Task: estimate the HSE06+D3 result for Bi2STe2 [R-3m, No. 166].
Answer: formation energy -0.32 eV per atom

Task: estimate the r2SCAN+rVV10 result for a (0001)-oriented Ge6Sn surface [R-3, No. 148].
Answer: surface energy 1.20 J/m²

Q: What does HSE06 give for CuMoS4V [P2_1/c, No. 14]?
A: The calculated least direct gap is 1.23 eV.

Q: What does r2SCAN+rVV10 give for CaGeTeTh [P4/mmm, No. 123]?
A: The magnetic moment is 0.00 μB per atom.

Task: estimate the HSE06 result for O6Pb2TiZr [I4mm, No. 107].
Answer: calculated band gap 3.40 eV

Task: estimate the r2SCAN+rVV10 result for Te2Ti [P6_3mc, No. 186].
Answer: barrier to sliding 1.52 meV/Å² and barrier to sliding, at the harder gap if there are two 1.52 meV/Å²

Q: What does r2SCAN give for the (301) surface of Ni4Cu4Al [I4/mmm] (remark: on (301), O next to Al and Ni, H to Cu and Ni)?
A: The energy of H2O's fragments side by side in r2SCAN is -1.25 eV.

Task: estimate the r2SCAN result for Ba2CuN2Ni2 [Cmce, No. 64].
Answer: largest atomic moment 0.48 μB, magnetisation 0.00 T, size of the spin polarisation at Fermi level 0.00 % and lead of parallel spins over the best other order -7 meV per magnetic atom